First-principles data

[r2SCAN + spin-orbit coupling] cubic Li6GeI8 (Fm-3m): valence-band spin splitting = 0.00 meV, k-linear spin-splitting coefficient of the valence band = 0.00 eV Å, conduction-electron spin splitting = 0.00 meV, conduction band spin splitting parameter αc = 0.00 eV Å
[r2SCAN + spin-orbit coupling] orthorhombic PbBiO2Br (Cmcm): valence-band spin splitting = 0.00 meV, k-linear spin-splitting coefficient of the valence band = 0.00 eV Å, conduction-electron spin splitting = 0.00 meV, conduction band spin splitting parameter αc = 0.00 eV Å
[r2SCAN + spin-orbit coupling] monoclinic Rb2KYCl6 (P21/c): valence-band spin splitting = 0.00 meV, k-linear spin-splitting coefficient of the valence band = 0.00 eV Å, conduction-electron spin splitting = 0.00 meV, conduction band spin splitting parameter αc = 0.00 eV Å
[r2SCAN + spin-orbit coupling] orthorhombic RbBi3S5 (Pnma): valence-band spin splitting = 0.00 meV, k-linear spin-splitting coefficient of the valence band = 0.00 eV Å, conduction-electron spin splitting = 0.00 meV, conduction band spin splitting parameter αc = 0.00 eV Å
[r2SCAN + spin-orbit coupling] monoclinic Cs3YBi2S6 (C2/m): valence-band spin splitting = 0.00 meV, k-linear spin-splitting coefficient of the valence band = 0.00 eV Å, conduction-electron spin splitting = 0.00 meV, conduction band spin splitting parameter αc = 0.00 eV Å
[r2SCAN + spin-orbit coupling] triclinic C7H8Cl3N4ORe (P-1): valence-band spin splitting = 0.00 meV, k-linear spin-splitting coefficient of the valence band = 0.00 eV Å, conduction-electron spin splitting = 0.00 meV, conduction band spin splitting parameter αc = 0.00 eV Å
[r2SCAN + spin-orbit coupling] Na2In2SiS6 (Cc): valence-band spin splitting = 7 meV, k-linear spin-splitting coefficient of the valence band = 0.07 eV Å, conduction-electron spin splitting = 0.00 meV
[r2SCAN + spin-orbit coupling] orthorhombic Tl3IrF6 (Immm): valence-band spin splitting = 0.00 meV, k-linear spin-splitting coefficient of the valence band = 0.00 eV Å, conduction-electron spin splitting = 0.00 meV, conduction band spin splitting parameter αc = 0.00 eV Å
[r2SCAN + spin-orbit coupling] orthorhombic BaLa2Ti3O10 (Cmcm): valence-band spin splitting = 0.00 meV, k-linear spin-splitting coefficient of the valence band = 0.00 eV Å, conduction-electron spin splitting = 0.00 meV, conduction band spin splitting parameter αc = 0.00 eV Å
[r2SCAN + spin-orbit coupling] orthorhombic Rb2TlMgF5 (Immm): valence-band spin splitting = 0.00 meV, k-linear spin-splitting coefficient of the valence band = 0.00 eV Å, conduction-electron spin splitting = 0.00 meV, conduction band spin splitting parameter αc = 0.00 eV Å
[r2SCAN + spin-orbit coupling] Rb2KZnBr5 (I4/mcm): valence-band spin splitting = 0.00 meV, k-linear spin-splitting coefficient of the valence band = 0.00 eV Å, conduction-electron spin splitting = 0.00 meV, conduction band spin splitting parameter αc = 0.00 eV Å
[r2SCAN + spin-orbit coupling] triclinic Pb2V2O5(SeO3)2 (P-1): valence-band spin splitting = 0.00 meV, k-linear spin-splitting coefficient of the valence band = 0.00 eV Å, conduction-electron spin splitting = 0.00 meV, conduction band spin splitting parameter αc = 0.00 eV Å
[r2SCAN + spin-orbit coupling] BiInSe3 (R3m): valence-band spin splitting = 140 meV, k-linear spin-splitting coefficient of the valence band = 1.0 eV Å, conduction-electron spin splitting = 140 meV, conduction band spin splitting parameter αc = 1.6 eV Å
[r2SCAN + spin-orbit coupling] rhombohedral ScHBr2 (R3m): valence-band spin splitting = 0.00 meV, conduction-electron spin splitting = 13 meV
[r2SCAN + spin-orbit coupling] trigonal NaAgCdS2 (P3m1): valence-band spin splitting = 0.00 meV, k-linear spin-splitting coefficient of the valence band = 0.06 eV Å, conduction-electron spin splitting = 0.00 meV
[r2SCAN + spin-orbit coupling] orthorhombic Cs2ZnH4 (Pnma): valence-band spin splitting = 0.00 meV, k-linear spin-splitting coefficient of the valence band = 0.00 eV Å, conduction-electron spin splitting = 0.00 meV, conduction band spin splitting parameter αc = 0.00 eV Å